Calculated properties

ZrHfO (001) (P2$_{1}$/c) was studied in DFT-r2SCAN, where its surface energy equals 2.0 J m-2.
SnHf$_{3}$Sr$_{4}$O$_{12}$ (112) (P-1) was studied in DFT-r2SCAN (remark: perhaps lowered by a distortion), where its surface energy equals 1.4 J m-2.
Within r2SCAN+rVV10, In$_{2}$BiS$_{4}$ (011) (Imma) is found to have a surface energy of 0.3 J m-2.
The (001) surface of KCuZnTe2 (I-4m2) was studied in DFT-r2SCAN, where its surface energy equals 0.2 J m-2.
Within DFT-r2SCAN, the (210) surface of Nb4CoSi (P4/mcc) (no spin) is found to have a surface energy of 2.8 J m-2.
Zn$_{4}$NaAs$_{3}$ (10-11) (R-3m) was studied in DFT-r2SCAN, where its surface energy equals 0.5 J m-2.
Co$_{2}$Fe$_{3}$ (103) (I4/mmm) was studied in DFT-r2SCAN, where its surface energy equals 2.8 J m-2.
Within DFT-r2SCAN, AlGaO$_{3}$ (011) (Pna2$_{1}$) (remark: may be polar) is found to have a surface energy of 1.3 J m-2.
Within r2SCAN+rVV10, the (010) surface of Na4CoO3 (Cc) (remark: perhaps lowered by a distortion) is found to have a surface energy of 0.8 J m-2.
Within r2SCAN+U, the (102) surface of MnB2O4 (Pbcn) is found to have a surface energy of 0.6 J m-2.
Within DFT-r2SCAN, Ga$_{2}$TaHf$_{3}$ (100) (Fmm2) is found to have a surface energy of 2.2 J m-2.
Within DFT-r2SCAN, the (211) surface of MgZnGe2P4 (I-4) is found to have a surface energy of 0.9 J m-2.